Computed values

* amorphous Ga2O3, O atom (bonded to 3 Ga; 3.24 Å from the defect) at an O vacancy holding two H (charge +2; as one H on metal and a hydroxyl; the missing O was bonded to 3 Ga; nearest metals Ga at 1.7 Å, Ga at 2.1 Å, Ga at 2.9 Å, Ga at 3.3 Å and Ga at 3.4 Å): DFT (r2SCAN) (remark: such values missed their lab check; a learned potential made the glass) electric quadrupole coupling constant C_Q of the O-17 nucleus 5.57 MHz, quadrupolar asymmetry 0.18
* gas-phase dissociation Ni(OH)(hfac) → Ni(hfac) + OH, hfac: hexafluoroacetylacetonato: B2GP-PLYP-D3(BJ)//ωB97X-D3(BJ) (remark: not checked against measurements) bond cleavage energy at 0 K 2.88 eV
* 3C-SiC (#216), sodium incorporated on the carbon sublattice (NaC), net charge +2 e, 1 unpaired e⁻, Na relaxed away from the ideal site, free-carrier scattering not included: r²SCAN + T-matrix and Boltzmann transport (remark: this method missed its lab check on dopants that give free carriers; the defect's scattering is probably a little low; leaves out scattering by the defect's spin or reorientation; rough, as an atom is too loosely held to be harmonic) phononic thermal conductivity at 300 K with 1 × 10¹⁷ defects per cubic centimeter 502 W m-1 K-1, κL at 300 K with 1 × 10¹⁸ defects/cm³ 478 W m-1 K-1, lattice thermal conductivity κl (300 K, 1e19 defects/cm³) 358 W m-1 K-1, 300 K lattice thermal conductivity at a defect density of 1E20 cm-3 158 W m-1 K-1
* wurtzite AlN with Mg on 37.5% of the cation sites and Mo on 12.5% of the cation sites, stress-free, one quasi-random Al24Mg18Mo6N48 cell, uniform polarization reversal through the layered hexagonal structure: HSE06 on r²SCAN+rVV10 geometries (remark: not checked against measurements; an electronic state is unsure; a structure has almost no gap, so the k-mesh may be too coarse; a structure wasn't relaxed in its final electronic state; sensitive to the k-mesh or electronic state) polarization switching barrier 45.3 meV per formula unit
* hydroxylated rutile SnO2(110), with 4.7 terminal OH and 4.7 bridging OH per nm², etch step *Sn + *OH + HF(g) + HF(g) → *Sn-F + HF(g) + H2O(g) (HF turning OH into H2O, with a second HF as the proton's relay), periodic slab with a lateral area of 1.29 nm²: HSE06-D3(BJ)//r²SCAN+rVV10 (remark: not checked against measurements; sensitive to the slab's thickness) ΔE_ads of the co-adsorbed reactant pair (negative if favorable) -1.17 eV, ΔE (separated reactants → separated products) -0.17 eV, ΔE (separated reactants → adsorbed products) -1.37 eV, energy to remove the two co-adsorbed product molecules to the gas phase 1.19 eV
* gas-phase ligand exchange SiH(N(CH3)2)3 + Zn(C2H5)2 → Si(CH2CH3)(N(CH3)2)3 + ZnH(C2H5): PW6B95-D3(BJ)//ωB97X-D3(BJ) (remark: not checked against measurements) heat of reaction ΔH at 298 K -28.6 kJ mol⁻¹
* SiCl4* dissociation into SiCl3* and Cl* on the Si-terminated (112) surface of tetragonal WSi2 with 2.4 preadsorbed O atoms per nm², simulation cell of 1.24 nm² in the surface plane: harmonic transition-state theory on RPBE//rev-vdW-DF2 (remark: the layer rearranges into a lower form than its reference; the layer has a lower arrangement that the search missed; counts from the reactant's rearranged layer; the top may be too high, as its layer is in a higher form than the reactant's; the reactant is unbound in this method, so this means little) log10(kf/s⁻¹) at 200 °C 0.8, log10(kf/s⁻¹) at 300 °C 2.9, log10(kf/s⁻¹) at 400 °C 4.3
* SiH3SiH2SiH2 adsorbed on Cl-precovered (8.9 nm⁻²) Si-terminated Mo3Si(110), simulation cell of 1.35 nm² in the surface plane: optB88-vdW//rev-vdW-DF2 (remark: the same calculation in rev-vdW-DF2 missed its lab check on clean surfaces; the surface itself rearranges; the layer rearranges into a higher form than its reference, and a lower one may exist; an adsorbed state may be short-lived; an adsorbate has partly split) change in E_ads with respect to the pristine surface (positive = less strongly bound) 2.06 eV
* bare (0001)-oriented cobalt surface, surface Co atom (bonded to 9 Co, and to O of the adsorbate; 0.1 Å above the adsorbate-free surface's top heavy atom) beside intact adsorbed tricarbonyl(1,3-cyclohexadiene)ruthenium, at a coverage of 1.19/nm²: r²SCAN ΔSCF on r²SCAN+rVV10 geometries (remark: its lab check passed, but had no case like this; its calibration, in a metal, may not carry over; about the mean of a spin-split line) binding energy of the Co 2p3/2 photoemission line (zero at the Fermi level, calibrated using one measured line) 778.24 eV
* bixbyite In2O3, hafnium–magnesium defect pair (HfIn–MgIn), ground-state configuration in each charge state: HSEsol (remark: not checked against measurements) transition level ε(+1/0) measured from the VBM 0.32 eV, dε(+1/0)/dP, referenced to the VBM -7 meV/GPa, linear pressure coefficient of E_CBM − ε(+1/0) 42 meV/GPa
* cerium-doped ZrO2 in the polar Pca2_1 phase, Ce on 12.5% of cation sites, (001) film with εxx = εyy = +2% in the film plane, one Zr28Ce4O64 SQS supercell, homogeneous reversal, former spacer layers carrying the polarization afterwards and former polar layers acting as spacers: r²SCAN+rVV10 average anion displacement relative to the cations 0.483 Å, Z* of an anion averaged over its travel -1.86 e
* InP, selenium–vacancy defect pair (SeP–VIn), ground-state configuration in each charge state: hybrid DFT (HSE06) hydrostatic strain-induced shift in formation energy for charge state q = -2 at ΔV/V = -1.5%, with EF at the valence band maximum -110 meV, hydrostatic strain-induced shift in formation energy for charge state q = -2 at ΔV/V = +1.5%, with EF at the valence band maximum 84 meV, ΔEf at -2% biaxial strain in the (001) plane, lowest-energy defect orientation, q = -2, EF = E_VBM -310 meV, ΔEf at +2% biaxial strain in the (001) plane, lowest-energy defect orientation, q = -2, EF = E_VBM -174 meV, E_form(ε = -1%) − E_form(ε = 0), uniaxial σ ∥ [110], q = -2, EF = EV, lowest-energy orientation -137 meV, E_form(ε = +1%) − E_form(ε = 0), uniaxial σ ∥ [110], q = -2, EF = EV, lowest-energy orientation -40 meV